Computed values

We ran HSE06 + one-dimensional multiphonon theory on the Pb(Mg) defect in MgO (#225) (total spin moment of 1 μB in the +1 charge state and 0 μB in the 0 charge state) (remark: other routes probably dominate; such values missed their lab check badly, and real capture can be far faster) and found that its hole capture cross-section σp at 150 K via direct multiphonon emission, defect charge q = 0 before capture is 2.1e-24 cm², its hole capture cross-section σp at 450 K via direct multiphonon emission, defect charge q = 0 before capture is 7e-24 cm², its Cp (300 K, direct multiphonon capture, defect charge q = 0 before capture) is 2.1e-17 cm³/s and its thermal activation energy of σp near 300 K, hole capture by the defect in charge state 0 is 0.04 eV.